## 4H-silicon carbide, Fe_Si, 4H polytype, charge +1, spin 3/2, on the hexagonal site of Si, about C3v symmetry, nucleus: C with 3 Si at 1.89 to 1.91 Å and 1 Fe at 1.95 Å, 1.95 Å from the atom with the most spin, mean of 3 alike
DD-PBE0 on HSE06 geometries results
remark: the ground state is unsure
A_iso(¹³C): -6.60 MHz
¹³C anisotropic hyperfine parameter b (A∥ = a + 2b): -3.38 MHz
Voronoi spin population of the atom: -0.084 electrons